When LiCo2Ge (lithium cobalt germanide) in Fm-3m, cubic is calculated with DFT (r2SCAN) (remark: doubtful), the formation energy from the elements is -0.12 eV/atom.

We ran vdW-DF-cx on HfZrTiN3 in I4mm (remark: doubtful: it includes the strain energy of another functional's geometry) and found that its formation energy from the elements is -2.18 eV/atom.

We ran PET-MAD-S 1.6 (machine-learned potential) on B3N2P in I-4m2, tetragonal and found that its formation energy from the elements is -0.60 eV/atom.

We ran PET-OMAD-S (machine-learned potential) on intermetallic TiIr3 in I4/mmm, tetragonal and found that its formation energy from the elements is -0.60 eV/atom.

We ran PET-OMAD-S (machine-learned potential) on Hf2NbC2N in P3m1 and found that its formation energy from the elements is -1.19 eV/atom.

When intermetallic ZrIn in P4/nmm, tetragonal is calculated with MACE-MPA-0 (machine-learned potential), the formation energy from the elements is -0.14 eV/atom.

We ran DFT (PBE) on TiTa2VC4 in P4/mmm and found that its formation energy from the elements is -0.68 eV/atom.

We ran DFT (PBE) on Rb4Cl3F in Pm-3m, cubic and found that its formation energy from the elements is -2.09 eV/atom.

When LuBSe3 in R-3c, rhombohedral is calculated with DFT (LDA), the formation energy from the elements is -0.80 eV/atom.

We ran PET-OMAD-S (machine-learned potential) on TiCu2Ga in Fm-3m and found that its formation energy from the elements is -0.27 eV/atom.

When Ti2CGa MAX phase is calculated with PET-MAD-S 1.6 (machine-learned potential), the formation energy from the elements is -0.89 eV/atom.

We ran SevenNet-0 (machine-learned potential) on intermetallic Co3NiAl4 in Im-3m, cubic and found that its formation energy from the elements is -0.64 eV/atom.